With LAK on r2SCAN geometries, we obtain for β-Ga2O3 (C2/m) with Ti on 1.67% of the Ga sites (6.3×10²⁰ cm⁻³) (periodic array of neutral dopants, site beside 6 O, at the undoped r2SCAN lattice, no spin-orbit coupling) (remark: not checked against measurements; dopant states pin the Fermi level, so the carrier count is an estimate) a mean energy of the lowest majority-spin Ti d level in the conduction band above the valence band edge of 3.43 eV, a bottom of the lowest Ti d level in the majority-spin channel of the conduction band, relative to the valence band maximum of 3.43 eV, an E$_{top}$ − E$_{VBM}$ of the lowest majority-spin Ti d resonance in the conduction band of 3.44 eV, a lowest majority-spin Ti d-level occupancy in the CB of 93 % and a Ti character of the lowest majority spin Ti d-derived conduction-band level of 89 %.